DFT results

At the rev-vdW-DF2 level, La2RhIn4Pb2 [I4/mmm] (remark: doubtful: it includes the strain energy of another functional's geometry) shows an energy of formation of -0.5 eV per atom. At the r2SCAN+SOC level, TiPt3Cu2 [Cmmm] shows an energy of formation of -0.6 eV per atom. At the DFT (r2SCAN) level, Ba4W2SO7 [C2/m] shows an energy of formation of -2.4 eV per atom. At the PET-OMat-S (machine-learned potential) level, CuPb4S2Te3 [I4mm] shows an energy of formation of -0.3 eV per atom. At the DFT-PBEsol level, Y2Co4SiGe [Amm2] (spin-polarized, FM) shows an energy of formation of -0.6 eV per atom. According to PET-OMat-S (machine-learned potential), MgHg2Zn2Se5 [R3m] has an energy of formation of -0.6 eV per atom. According to r2SCAN+rVV10, LiMgBN2 [I-4m2] has an energy of formation of -1.1 eV per atom. According to DFT (r2SCAN), MgGeAl2In2Te8 [Cm] has an energy of formation of -0.4 eV per atom. At the DFT (r2SCAN) level, Zr7PtSi8 [Cm] shows an energy of formation of -0.8 eV per atom. According to DFT (LDA), PdAuSb4 [P4/mmm] has an energy of formation of -0.1 eV per atom. At the hybrid DFT (HSE06) level, YGa3 [Pm-3m] shows an energy of formation of -0.6 eV per atom. According to PET-OMat-S (machine-learned potential), IrCu11 [C2/m] has an energy of formation of 0.0 eV per atom. According to WC, AuCuAs2O2Se2 [P-4m2] (remark: doubtful: it includes the strain energy of another functional's geometry) has an energy of formation of -0.3 eV per atom. According to DFT (r2SCAN), In2Ga3AlAs6 [C2] (C2 order with 36% unlike pairs) has an energy of formation of -0.4 eV per atom. At the RPA@r2SCAN level, Cr3Sn [Pm-3n] shows an energy of formation of 0.1 eV per atom. According to DFT (r2SCAN), Na2LiSbTe4 [I-4] (remark: doubtful: it relaxed to a cell whose proportions differ from the given one's by over 8%) has an energy of formation of -0.6 eV per atom.